DFT results

triclinic Y$_{6}$As$_{2}$Sb$_{3}$Bi [P$\bar{1}$], Sn$_{\mathrm{Sb}}$ defect (site 2 of 2), 1-in-12 replacement by LDA => density of states within about 0.4 eV of the Fermi level 0.211 states/eV per atom